DFT results

r2SCAN meta-GGA predicts that a Ga atom (neighbours O at 1.85, 1.88 and 1.89 Å; H at 1.56 Å; nearest metal Ga at 2.92 Å; 1.56 Å from the defect) at interstitial H (charge -1; as H on metal; nearest metals Ga at 1.6 Å, Ga at 2.6 Å, Ga at 2.7 Å, Ga at 2.8 Å and Zn at 2.9 Å) in amorphous Ga-Zn mixed oxide with a molar Ga-to-Zn ratio of 5:1 (remark: such values missed their lab check; a learned potential made the glass; usually not the lowest form at this charge) has a C_Q(⁷¹Ga) of -27.0 MHz and an EFG asymmetry parameter η of 0.62. r2SCAN meta-GGA gives W diffusion along the coincidence interface of Rh(111) with Al-terminated α-Al2O3(0001) (matched at 3:1 surface cells, rotated by 30°, Al2O3 strained by -2.2% and -2.2%) (remark: this method missed its lab check; an idealized interface; the cell's two interfaces act on each other across the thin layer) an Em of the substitutional W–Rh vacancy pair along [1̄01] of 2.26 eV and an Em of the substitutional W–Rh vacancy pair along [12̄1] of 2.26 eV. RPBE gives H diffusion along the coincidence interface of Al(111) with Ti-terminated TiN(111) (matched at 13:12 surface cells, rotated by 16.1°, TiN strained by -1.7% and -1.7%) (remark: the same calculation in r2SCAN missed its lab check; an idealized interface) a substitutional H energy relative to the most stable H site there of 0.52 eV and an E(H_i) − E(most stable H state there) of 0.00 eV. DD-RSH-CAM predicts that potassium replacing aluminum in MgAl₂O₄ spinel (Fd3̄m) has a highest stable charge state of 2 e and a minimum stable charge state of -2 e. r²SCAN+rVV10 predicts that one HF molecule in borosilicate glass with four B to 15 Si (modelled as Si30B8O72) (at one cell's bottleneck, in a ring of 8 Si and 8 O atoms, centred 2.22 Å from the nearest atom of the undisturbed glass, closest contact H to O 1.70 Å) (remark: not checked against measurements; the glass is a bond-switching model) has a bottleneck energy of the easiest permeation path through the glass, relative to the permeant in vacuum of -0.03 eV, a diffusion activation energy ED (maximum along the most favourable pathway through the glass, measured from the most stable site) of 0.62 eV and a ZPE correction to the activation energy of permeation of 0.08 eV. r²SCAN with semicore states predicts that a Zn atom (bonded to 4 O at 1.94 to 2.08 Å) in amorphous indium gallium zinc oxide with an atomic ratio of In:Ga:Zn = 5:1:3 (defect-free, quenched sample 5) (remark: such values missed their lab check; a learned potential made the glass) has a ⁶⁷Zn NMR quadrupolar coupling parameter C_Q of 42.9 MHz. rev-vdW-DF2 predicts that F occupying an interstitial site under the (131) surface of TiSi₂ in the C54 structure with mixed Si/Ti termination (axes a < b < c, 1.4 F atoms/nm², most stable site up to 2.15 Å deep) (remark: this method missed its lab check on pure metals; a host atom moved far off its site; metastable, as a structure with a displaced host atom lies lower) has an absorption energy E_abs of F referenced to HF(g) − 1/2 H₂(g) (negative when exothermic) of 0.89 eV and an E_rel with respect to F_ads of 2.94 eV. LAK on r²SCAN geometries predicts that an O atom (bonded to 3 In and 1 Zn; 2.97 Å from the defect) at an O vacancy (charge 0; the missing O was bonded to 1 In and 2 Ga; nearest metals Ga at 1.7 Å, Ga at 1.8 Å, In at 2.6 Å, In at 3.2 Å and Zn at 3.5 Å) in amorphous indium gallium zinc oxide with an atomic ratio of In:Ga:Zn = 2:3:1 (remark: such values missed their lab check; a learned potential made the glass) has an oxygen-17 quadrupolar coupling C_Q of 2.10 MHz. optB88-vdW//rev-vdW-DF2 predicts that the reaction AlI3* → AlI2* + I* on Al/Ni-terminated NiAl(110) precovered with 2.4 acac per nm² (1.64 nm² cell, acac: acetylacetonate) (remark: the same calculation in rev-vdW-DF2 missed its lab check on clean surfaces' barriers; the saddle has no imaginary mode on a rigid slab; DFT didn't follow the whole path) has an ETS − E(gas-phase reactant) of -1.54 eV. PBEsol on rescaled r²SCAN geometries gives helium at an interstitial site in hexagonal VSi₂ (P6₂22) (another low site, He next to 2 V and 2 Si, 1.50 Å from the nearest ideal Si site) (remark: not checked against measurements) an energy above the r2SCAN ground-state configuration (He coordinated by 1 V and 2 Si, ZPE not included) of 0.08 eV. rev-vdW-DF2 gives the band of the bend of SiH bonded to three Si (2 modes per cell) at the reacting site before the step O-H* + HfCl4 → O-HfCl3* + HCl on OH/H-terminated Si(100)-(2×1) (one of each per dimer, all OH on the same side of the dimer row) (1.2 nm² cell) (remark: not checked against measurements) an infrared intensity per cell for polarization perpendicular to the surface of 0.9 km/mol. r2SCAN meta-GGA predicts that a Ga atom (bonded to 4 O; 2.92 Å from the defect) at an O vacancy holding two H (charge 0; as two H on metals; the missing O was bonded to 3 Ga; nearest metals Ga at 2.1 Å, Ga at 2.3 Å, Ga at 2.9 Å, Zn at 3.0 Å and Ga at 3.2 Å) in amorphous indium gallium zinc oxide with an atomic ratio of In:Ga:Zn = 1:4:1 (remark: such values missed their lab check; a learned potential made the glass; includes a lasting rearrangement of the glass) has a C_Q(⁷¹Ga) of -16.8 MHz and an EFG asymmetry parameter η of 0.64.